Computed values

Within LAK on r²SCAN geometries, a Ga atom (bonded to 4 O at 1.81 to 1.85 Å) in amorphous In-Ga-Zn-O (In:Ga:Zn = 1:4:1) (defect-free, melt-quenched sample 8) (remark: such values missed their lab check; a learned potential made the glass) is found to have a NQCC C_Q for Ga-71 of 14.0 MHz.
the reaction RhCl(PF3)2* → RhCl(PF3)* + PF3* on Rh(100) was studied in optB88-vdW//rev-vdW-DF2 (remark: this method puts whole depositions too far uphill; a bond is so stretched that an adsorbate may be little more than its pieces), where its ΔrE for separately adsorbed species equals -0.24 eV.
Within LAK on r²SCAN geometries, AlAs (F-43m) with C replacing 1.56% of the As atoms (3.4×10²⁰ cm⁻³) (neutral dopants on a regular lattice, r2SCAN cell of the dopant-free crystal, SOC off) (remark: not checked against measurements) is found to have a height of the valence-band maximum (VBM) above the Fermi energy of 0.086 eV and an energy difference between the conduction band edge and the Fermi level (Ec − EF) of 2.238 eV.
near-interface O vacancy in HfO₂/Si(001) (6.5 Å into the amorphous HfO2 from interface 1, the upper (001) face of Si against HfO2, total charge 0, reaction: the O vacancy + H2 → 2 H on its cations) was studied in RPBE (remark: one path at one site in one model; the H2 is bound to the site; a doubtful saddle; no saddle lies above both ends; not checked against measurements), where its ETS − E(site⁰) − E(H₂, gas) equals 1.05 eV.
A loss peak (mostly the antisymmetric deformation of CH3 bonded to Si) in the infrared difference spectrum (after less before, reacting groups only, field normal to the surface, 20 cm-1 line width) of the step O-SiMe3* + ZrCl4 → O-ZrCl3* + SiMe3Cl (earlier: SiMe3(NMe2) binds at O-H and loses NMe2 as HNMe2) on α-cristobalite SiO₂(101) with a single-silanol density of 4.9 nm⁻² (cell area 1.6 nm²) was studied in r²SCAN+rVV10 (remark: such values missed their lab check in r2SCAN+rVV10; the product may have lower forms), where its harmonic normal-mode frequency equals 1464 cm^-1.
the reaction TeCl(NiPr₂)⁺(g) → Te(NiPr₂)⁺(g) + Cl(g) was studied in ωB97M-V//ωB97X-D3(BJ) (remark: not checked against measurements; a ground state's spin is unsure; spin-contaminated; the ion is at best metastable), where its energy of dissociation at 0 K equals 2.31 eV.
Within LAK on r²SCAN geometries, an O atom (bonded to 2 In and 1 Ga at 1.81 to 2.17 Å) in amorphous In-Ga oxide (In:Ga = 1:1) (defect-free, quenched sample 8) (remark: such values missed their lab check; a learned potential made the glass; the sign means little, as η is near 1) is found to have a ¹⁷O QCC (C_Q) of 2.43 MHz.
An O atom (bonded to 1 Ga and 2 Zn; 3.89 Å from the defect) at interstitial H (charge -1; as a hydroxyl; nearest metals Zn at 2.5 Å, Ga at 2.5 Å, Zn at 2.6 Å, Ga at 2.7 Å and Zn at 2.8 Å) in amorphous In-Ga-Zn-O (In:Ga:Zn = 1:1:2) was studied in HSE06 on r²SCAN geometries (remark: such values missed their lab check; a learned potential made the glass; metals trap two of the electrons, and in HSE06 such forms are almost never as stable as charge +1; includes a lasting rearrangement of the glass), where its ¹⁷O QCC (C_Q) equals 4.43 MHz.
Within r²SCAN-D4/SMD//B3LYP-D4, the breaking of the germanium-germanium bond in GeH(OH)₂-GeH₃ (a molecular model of germanium) by the NH₂O⁻ ion in water (3 added explicit waters, c(etchant) = 1 mol/L, along the associative path) (remark: this method missed its lab check; no saddle was found, so a constrained structure stands in for it) is found to have a Gibbs energy of activation Δ‡G for TS1 measured from the isolated reactants (formation of the Ge-O bond, 25 °C) of 15.8 kJ/mol.
the H-transfer step from adsorbed CH₂CNH to the Pt(111) surface, CH₂CNH* → CHCNH* + H* was studied in RPBE//rev-vdW-DF2 (remark: not checked against measurements), where its ΔrE for separately adsorbed species equals -0.11 eV.
A surface O atom (bonded to 3 Al; 2.3 Å below the adsorbate-free surface's top heavy atom) beside the adsorbed product of the step O-H* + ZrCp(NMe2)3 → O-Zr(C5H5)(NMe2)2* + HNMe2 on Al₂O₃(0001) (α phase, hydroxylated, terminal OH: 5.1 nm⁻², bridging OH: 5.1 nm⁻²) (0.73 nm⁻² coverage) was studied in r²SCAN ΔSCF on r²SCAN+rVV10 geometries (remark: its lab check passed, but had no case like this; the product may have lower forms), where its binding energy Eb of the oxygen 1s level with respect to the vacuum level of the surface without adsorbates (calibrated to one measured line) equals 536.15 eV, its O 1s CLS relative to the substrate component equals -0.37 eV, its initial-state term of ΔEB(O 1s) relative to the substrate line equals -0.55 eV and its final-state contribution to the O 1s core-level shift relative to the substrate peak equals 0.18 eV.
An Al atom (bonded to 4 O at 1.74 to 1.80 Å; 2.5 Å from the defect's centre; 1.6 Å into the amorphous Al2O3 from the interface at the N face (000-1) of GaN) at an N vacancy (charge +3; 0.9 Å into the GaN from the interface at the N face (000-1) of GaN) in a stack of Al₂O₃/GaN(0001) stack was studied in HSE06 ΔSCF (remark: atoms' shifts narrowly missed their lab check; one small model of the interface; the glass has partly ordered; the frozen core made Al's shifts 12% off in test molecules), where its ΔBE(Al 2p) vs. the interior mean of defect-free amorphous Al₂O₃ equals 1.55 eV.
Within r²SCAN on HSE06 geometries, a pair made of hafnium-site magnesium and hafnium-site lanthanum in HfO₄Zr (Pc) (spin-1/2 center of approximate C1 symmetry in the 0 charge state, polar o-phase, Hf and Zr ordered on alternate (001) planes) (remark: a lower, rearranged state exists) is found to have an integrated spin density summed over all Hf sites of -0.01 electrons, an integrated spin density summed over all La sites of 0.00 electrons, an integrated spin density summed over all Mg sites of 0.00 electrons, an integrated spin density summed over all O sites of 1.03 electrons and an integrated spin density summed over all Zr sites of -0.02 electrons.
the aqueous cleavage of the Si-C bond of SiH-CH2 at a corner of the cage Si4(CH2)6, whose other corners bear H (a cluster model of SiC) by HF (adduct-free direct pathway, 1 M etchant, 3 added explicit waters) was studied in r²SCAN-D4/SMD//B3LYP-D4 (remark: this method missed its lab check), where its ΔG‡ at 25 °C (maximum rise in G from the reactants or any prior minimum) equals 184.3 kJ/mol and its log₁₀(k_TST/s⁻¹) per bond (25 °C, [etchant] = 1 M) equals -19.5.
a bilayer of SnSSe (Se-Sn-S from the bottom) on GaSe sliding from AbbA BaC to AbbA CbA stacking (sites labeled bottom to top, uppercase for anions and lowercase for cations, strained to the same lattice parameter) was studied in r²SCAN+rVV10 (remark: not checked against measurements; the shear stress is rough), where its peak interlayer shear stress (out of AbbA BaC stacking) equals 286 MPa.
Within B3LYP-D4/C-PCM, the first transition state in the aqueous cleavage of the Si-N bond of Si(OH)F2-NHSiH3 (a cluster model of silicon nitride) by HO2⁻ (keeping its O-O bond) (3 further explicit waters, etchant at 1 mol/L, associative path; at this point: Si-O forms) is found to have a length of the Si–N bond to the leaving group of 1.686 Å, a modulus of the imaginary frequency ωi of 47 cm^-1, an interatomic distance r(Si-O) for the developing bond of 2.903 Å and an attack angle relative to the bond to the leaving group of 73 degrees.
Within ωB97M-V/SMD//B3LYP-D4, the aqueous oxidation of the Si-H bond of SiH(CH3)2-H (a cluster model of hydrogen-rich SiC or SiCO) by HO2⁻ (oxidation by a one-step mechanism, 1 mol dm⁻³ etchant, 3 explicit water molecules added) (remark: this method missed its lab check) is found to have a Gibbs free energy of the reactant complex relative to the separated reactants at 25 °C of 17.4 kJ/mol, a GTS − G_reactants (separated reactants) for forming Si-O and H-O, breaking Si-H and O-O and transferring H, at 25 °C of 90.6 kJ/mol and a free energy of the product complex with respect to the isolated reactants at 25 °C of -425.8 kJ/mol.
An O atom (of a hydroxyl; neighbours Ga at 1.91 Å (which has 5 O), Zn at 1.93 Å (4 O); H at 0.984 Å; 0.98 Å from the defect) at interstitial H (charge +1; as a hydroxyl; nearest metals Ga at 2.4 Å, Ga at 2.5 Å, Zn at 2.5 Å, Ga at 2.6 Å and Ga at 3.4 Å) in amorphous Ga-Zn-O with Ga:Zn = 2:1 (smeared by 1 eV, energy axis anchored to the peak position measured for ZnO) was studied in LAK with a full core hole on r²SCAN geometries (remark: not checked against measurements; a learned potential made the glass; includes a lasting rearrangement of the glass), where its oxygen K-edge photoabsorption cross section at peak 1 of 4 equals 1.26 Mb, its O K-edge absorption cross section at the 2nd of 4 peaks equals 0.81 Mb, its O K-edge XANES intensity at the top of peak 3 of 4 (as a cross section) equals 0.73 Mb and its maximum cross-section of the 4th of 4 peaks in the O K-edge absorption spectrum equals 0.46 Mb.
Within r²SCAN with semicore states, an O atom (bonded to 1 In and 3 Zn at 1.96 to 2.19 Å) in amorphous In-Ga-Zn-O (In:Ga:Zn = 2:1:2) (defect-free, melt-quenched sample 5) (remark: such values missed their lab check; a learned potential made the glass) is found to have a ¹⁷O QCC (C_Q) of -3.10 MHz.
A C atom (in C9H17N2Zr; bonded to H, 2 C and Zr; one of 5 alike) of the adsorbed product of the step O-H* + ZrCp(NMe2)3 → O-Zr(C5H5)(NMe2)2* + HNMe2 on hydroxylated monoclinic HfO₂ (1̄11) facet with 2.3 terminal OH and 2.3 μ-OH groups per nm² (0.76 nm⁻² coverage) was studied in HSE06 ΔSCF on r²SCAN+rVV10 geometries (remark: its lab check passed, but had no case like this; the product may have lower forms), where its binding energy Eb of the carbon 1s level with respect to the vacuum level of the surface without adsorbates (calibrated to one measured line) equals 289.74 eV.
the decomposition of *CH₃OH to *CH₃ and *OH on C₆H₆-modified Mo(321) (C₆H₆ coverage 1.2 nm⁻²) (surface cell area 1.67 nm²) was studied in harmonic transition-state theory on optB88-vdW//rev-vdW-DF2 (remark: the same calculation in rev-vdW-DF2 missed its lab check on clean surfaces' barriers), where its log10(kf/s⁻¹) at 200 °C equals 6.8, its log10(kf/s⁻¹) at 300 °C equals 8.1, its log10(kf/s⁻¹) at 400 °C equals 9.0 and its log10 of the reverse rate constant in s⁻¹ at 300 °C, per site at unit coverages equals -12.3.
Within r²SCAN+rVV10 + harmonic transition-state theory on rescaled rev-vdW-DF2 geometries and vibrations, outward H diffusion at the (111) facet of ferromagnetic Ni (Γ_H = 14.7 nm⁻² (7 atoms per cell), only the most weakly bound adatom moves, most stable site 2.15–4.3 Å deep → most stable site 0–2.15 Å deep, over-the-barrier only (no tunneling)) (remark: not checked against measurements) is found to have a log10 of the rate coefficient in 1/s at 200 °C of 7.4, a log10 of the rate coefficient in 1/s at 300 °C of 8.4 and a log10 of the rate coefficient in 1/s at 400 °C of 9.0.
F on O's site next to P on Si's site in HfSiO4 (I41/amd) (charge -1, spin 1/2, about C1 symmetry, nucleus: O with 1 Si at 1.66 Å and 2 Hf at 2.11 to 2.12 Å, 2.71 Å from the atom with the most spin) was studied in DD-PBE0 on HSE06 geometries (remark: this charge is never the stable one), where its isotropic ¹⁷O HFCC equals -15.4 MHz, its ¹⁷O anisotropic HFCC A_aniso (A∥ = A_iso + 2A_aniso) equals -1.83 MHz, its ¹⁷O NQCC equals -2.44 MHz and its spin-up minus spin-down electron count in the atom's Voronoi cell equals 0.012 electrons.
Within r2SCAN meta-GGA, an O atom (bonded to 4 Zn; to 1 In and 3 Zn without the defect; 2.70 Å from the defect) at interstitial H (charge -1; as a hydroxyl; nearest metals Zn at 2.4 Å, Zn at 2.6 Å, In at 2.7 Å, In at 2.8 Å and In at 2.8 Å) in amorphous In-Zn-O with In:Zn = 2:1 (remark: such values missed their lab check; a learned potential made the glass; it may ionize in a larger cell; metals trap two of the electrons, and in HSE06 such forms are almost never as stable as charge +1) is found to have a ¹⁷O QCC (C_Q) of -2.32 MHz and an asymmetry parameter η of the electric field gradient tensor of 0.36.